DFT results

Formula & Space group & Method & Volume per atom [Å³ per atom] \\
\hline
AuP2I & Pmma & PET-OMat-S (machine-learned potential) & 25.2 \\